Computed values

Crystal  Symmetry  Case  Functional  Remark  Result
4H-silicon carbide  -  substitutional calcium on the silicon site (Ca$_{Si}$), at the k site of Si, total magnetic moment 1 μ_B for q = -1 and 0 μ_B for q = -2  HISS + one-dimensional multiphonon theory with HSE06 coupling  other routes probably dominate; such values missed their lab check badly, and real capture can be far faster  direct multiphonon capture cross-section at 300 K (electron capture at charge -1) 4.6e-23 cm²
beta-Si3N4  P63/m  Ge on Si's site next to a vacancy of N, on the N site with 3 Si neighbours at a mean 1.73 Å, net spin 1 μB at charge 0 and 0 μB at charge -1, in a metastable form at charge -1  HSE06 + one-dimensional multiphonon theory  from an extrapolated curve; other routes probably dominate; such values missed their lab check badly, and real capture can be far faster  direct multiphonon capture cross-section at 300 K (hole capture at charge -1) 7.9e-21 cm²; direct multiphonon capture cross-section at 150 K (hole capture at charge -1) 3.2e-21 cm²; direct multiphonon capture cross-section at 450 K (hole capture at charge -1) 3.1e-20 cm²; direct multiphonon capture coefficient at 300 K (hole capture at charge -1) 9.1e-14 cm³/s; activation energy of the capture cross-section near 300 K (hole capture at charge -1) 0.07 eV
wurtzite GaN  P63mc  Li on Ga's site, net spin 1 μB at charge -1 and 0 μB at charge -2  HSE06 + one-dimensional multiphonon theory  the carrier changes its orbital on the way; from an extrapolated curve; other routes probably dominate; such values missed their lab check badly, and real capture can be far faster  direct multiphonon capture cross-section at 300 K (hole capture at charge -2) 3e-17 cm²; direct multiphonon capture cross-section at 150 K (hole capture at charge -2) 4e-17 cm²; direct multiphonon capture cross-section at 450 K (hole capture at charge -2) 3.3e-17 cm²; direct multiphonon capture coefficient at 300 K (hole capture at charge -2) 3.1e-10 cm³/s; activation energy of the capture cross-section near 300 K (hole capture at charge -2) 0.00 eV
monoclinic hafnia  P2$_{1}$/c, #14  substitutional tungsten on the hafnium site (W$_{Hf}$), spin-polarized, total moment 2 μB at charge state 0 and 3 μB at charge state -1  HISS + one-dimensional multiphonon theory with HSE06 coupling  a lower electronic state was found; other routes probably dominate; such values missed their lab check badly, and real capture can be far faster  direct multiphonon capture cross-section at 300 K (electron capture at charge 0) 2.2e-17 cm²
gallium(III) arsenide (GaAs)  -  iridium interstitial (Ir$_{i}$), total magnetization (μB): 2 for q = +1, 1 for q = 0, metastable minimum for q = +1  HSE06 + one-dimensional multiphonon theory  the spin is unsure; from an extrapolated curve; such values missed their lab check badly, and real capture can be far faster  direct multiphonon capture cross-section at 300 K (hole capture at charge 0) 7.6e-15 cm²; direct multiphonon capture cross-section at 150 K (hole capture at charge 0) 1.1e-14 cm²; direct multiphonon capture cross-section at 450 K (hole capture at charge 0) 5.7e-15 cm²; direct multiphonon capture coefficient at 300 K (hole capture at charge 0) 1.2e-07 cm³/s; activation energy of the capture cross-section near 300 K (hole capture at charge 0) -0.02 eV
monoclinic zirconium dioxide  -  substitutional tellurium on the oxygen site (Te$_{O}$), O site type: 4 × Zr at mean 2.21 Å, spin polarization 1 μB at q = +5 and 0 μB at q = +4, metastable minimum used for q = +5  HSE06 + one-dimensional multiphonon theory  it has rearranged away from the named sites; one charge is never the lowest (negative U); an unsure charge correction; the host also self-traps holes; the repulsion is overstated; such values missed their lab check badly, and real capture can be far faster  direct multiphonon capture cross-section at 300 K (hole capture at charge +4) 4.3e-23 cm²; direct multiphonon capture cross-section at 450 K (hole capture at charge +4) 5.1e-22 cm²; direct multiphonon capture coefficient at 300 K (hole capture at charge +4) 2.8e-16 cm³/s; activation energy of the capture cross-section near 300 K (hole capture at charge +4) 0.17 eV
c-indium(III) oxide  -  substitutional iron on the indium site (Fe$_{In}$), In site type: 6 × O at mean 2.18 Å, spin polarization 3 μB at q = +2 and 4 μB at q = +1, metastable minimum used for q = +1  HSE06 + one-dimensional multiphonon theory  a lower electronic state was found; the carrier changes its orbital on the way; from an extrapolated curve; other routes probably dominate; depends on where the coupling is taken; such values missed their lab check badly, and real capture can be far faster  direct multiphonon capture cross-section at 300 K (electron capture at charge +2) 1.3e-17 cm²; direct multiphonon capture cross-section at 150 K (electron capture at charge +2) 3.7e-18 cm²; direct multiphonon capture cross-section at 450 K (electron capture at charge +2) 4.3e-17 cm²; direct multiphonon capture coefficient at 300 K (electron capture at charge +2) 3.2e-10 cm³/s; activation energy of the capture cross-section near 300 K (electron capture at charge +2) 0.07 eV
quartz (silicon dioxide)  P3$_{2}$21, #154  substitutional fluorine on the oxygen site (F$_{O}$), spin-polarized, total moment 0 μB at charge state +1 and 1 μB at charge state 0  HSE06 + one-dimensional multiphonon theory  one charge is never the lowest (negative U); one vibration describes it poorly; from an extrapolated curve; other routes probably dominate; near or past the s-wave limit, so it only shows fast capture; such values missed their lab check badly, and real capture can be far faster  direct multiphonon capture cross-section at 300 K (electron capture at charge +1) 5.3e-17 cm²; direct multiphonon capture cross-section at 150 K (electron capture at charge +1) 1.5e-19 cm²; direct multiphonon capture cross-section at 450 K (electron capture at charge +1) 8.8e-16 cm²; direct multiphonon capture coefficient at 300 K (electron capture at charge +1) 8.9e-10 cm³/s; activation energy of the capture cross-section near 300 K (electron capture at charge +1) 0.20 eV
α-aluminum oxide  -  substitutional phosphorus on the aluminum site (P$_{Al}$), spin-polarized, total moment 0 μB at charge state +2 and 1 μB at charge state +1  r2SCAN + one-dimensional multiphonon theory with HSE06 coupling  one charge is never the lowest (negative U); such values missed their lab check badly, and real capture can be far faster  direct multiphonon capture cross-section at 300 K (hole capture at charge +1) 1.2e-23 cm²
aluminum nitride (AlN)  -  substitutional calcium on the aluminum site (Ca$_{Al}$), spin-polarized, total moment 1 μB at charge state 0 and 0 μB at charge state -1  HSE06 + one-dimensional multiphonon theory  the carrier changes its orbital on the way; from an extrapolated curve; near or past the s-wave limit, so it only shows fast capture; depends on where the coupling is taken; such values missed their lab check badly, and real capture can be far faster  direct multiphonon capture cross-section at 300 K (hole capture at charge -1) 3.1e-14 cm²; direct multiphonon capture cross-section at 150 K (hole capture at charge -1) 5.7e-14 cm²; direct multiphonon capture cross-section at 450 K (hole capture at charge -1) 2.3e-14 cm²; direct multiphonon capture coefficient at 300 K (hole capture at charge -1) 2.9e-07 cm³/s; activation energy of the capture cross-section near 300 K (hole capture at charge -1) -0.02 eV
silicon (Si)  -  hydrogen interstitial next to substitutional selenium (H$_{i}$–Se$_{Si}$), spin-polarized, total moment 0 μB at charge state +1 and 1 μB at charge state 0  DD-r2SCAN + one-dimensional multiphonon theory with HSE06 coupling  depends on the cell's size; from an extrapolated curve; near or past the s-wave limit, so it only shows fast capture; such values missed their lab check badly, and real capture can be far faster  direct multiphonon capture cross-section at 300 K (electron capture at charge +1) 1.5e-13 cm²
CuAu-I ordered In$_{0.5}$Ga$_{0.5}$As  P$\bar{4}$m2, #115  substitutional iridium on the gallium site (Ir$_{Ga}$), spin-polarized, total moment 0 μB at charge state +2 and 1 μB at charge state +1  DD-r2SCAN + one-dimensional multiphonon theory with HSE06 coupling  from an extrapolated curve; other routes probably dominate; such values missed their lab check badly, and real capture can be far faster  direct multiphonon capture cross-section at 300 K (electron capture at charge +2) 4.4e-21 cm²
hexagonal lanthana  P$\bar{3}$m1, #164  substitutional zinc on the lanthanum site (Zn$_{La}$), spin-polarized, total moment 0 μB at charge state -1 and 1 μB at charge state -2  HISS + one-dimensional multiphonon theory with HSE06 coupling  one charge is never the lowest (negative U); one vibration describes it poorly; from an extrapolated curve; other routes probably dominate; such values missed their lab check badly, and real capture can be far faster  direct multiphonon capture cross-section at 300 K (electron capture at charge -1) 1.6e-23 cm²
InGaZnO4  P2/m  Co on Ga's site, with its cations ordered, net spin 3 μB at charge +1 and 4 μB at charge 0  HISS + one-dimensional multiphonon theory with HSE06 coupling  the spin is unsure; a lower electronic state was found; other routes probably dominate; such values missed their lab check badly, and real capture can be far faster  direct multiphonon capture cross-section at 300 K (hole capture at charge 0) 2.3e-17 cm²
germanium (Ge)  -  carbon-vacancy complex (V$_{Ge}$–C$_{Ge}$), spin-polarized, total moment 1 μB at charge state -1 and 2 μB at charge state -2  HSE06 + one-dimensional multiphonon theory  the spin is unsure; depends on the cell's size; other routes probably dominate; such values missed their lab check badly, and real capture can be far faster  direct multiphonon capture cross-section at 300 K (electron capture at charge -1) 9.7e-18 cm²; direct multiphonon capture cross-section at 150 K (electron capture at charge -1) 1.5e-19 cm²; direct multiphonon capture cross-section at 450 K (electron capture at charge -1) 4.7e-17 cm²; direct multiphonon capture coefficient at 300 K (electron capture at charge -1) 2.4e-10 cm³/s; activation energy of the capture cross-section near 300 K (electron capture at charge -1) 0.12 eV
β-gallium(III) oxide  -  gallium vacancy (V$_{Ga}$), gallium site having 4 oxygen neighbours, mean distance 1.84 Å, excess of spin-up over spin-down worth 2 μB at charge +1 and 1 μB at charge 0  DD-r2SCAN + one-dimensional multiphonon theory with HSE06 coupling  the same atoms are lower as another defect; one charge is never the lowest (negative U); the host also self-traps holes; from an extrapolated curve; such values missed their lab check badly, and real capture can be far faster  direct multiphonon capture cross-section at 300 K (hole capture at charge 0) 2.2e-18 cm²
ordered Hf$_{0.5}$Zr$_{0.5}$O$_{2}$  Pc, #7  oxygen vacancy (V$_{O}$), 2Hf+2Zr-coordinated O site (mean 2.19 Å), net spin polarization 1 μB in the +1 charge state and 0 μB in the 0 charge state, +1 state taken in its metastable configuration  HISS + one-dimensional multiphonon theory with HSE06 coupling  other routes probably dominate; such values missed their lab check badly, and real capture can be far faster  direct multiphonon capture cross-section at 300 K (electron capture at charge +1) 8.1e-17 cm²
zinc-blende Si$_{0.5}$Ge$_{0.5}$  -  hydrogen interstitial next to substitutional antimony on the silicon site (H$_{i}$–Sb$_{Si}$), ordered-alloy cell, spin magnetization 0 μB with defect charge +2 and 1 μB with defect charge +1, defect charge +1 taken in a metastable atomic arrangement  r2SCAN + one-dimensional multiphonon theory with HSE06 coupling  one charge is never the lowest (negative U); the pair isn't bound at some charges; other routes probably dominate; such values missed their lab check badly, and real capture can be far faster  direct multiphonon capture cross-section at 300 K (hole capture at charge +1) 2e-19 cm²
zinc-blende InP  F-43m  Ir on In's site, net spin 1 μB at charge +1 and 2 μB at charge 0  HISS + one-dimensional multiphonon theory with HSE06 coupling  the spin is unsure; from an extrapolated curve; other routes probably dominate; such values missed their lab check badly, and real capture can be far faster  direct multiphonon capture cross-section at 300 K (hole capture at charge 0) 6.4e-19 cm²